## fluorite CdF2 [Fm-3m], (110) surface, 3.8 Å film
r2SCAN+D3(BJ) results
ionization energy: 8.14 eV
observed: CdF2 (Fm-3m): ionisation energy = 11.7 eV (photoemission threshold, Ar-sputtered and annealed surface, UPS)

## orthorhombic SnPb2Se2Te(100) slab [Immm, no. 71], 8.7 Å slab
WC results
calculated smallest direct gap: 0.335 eV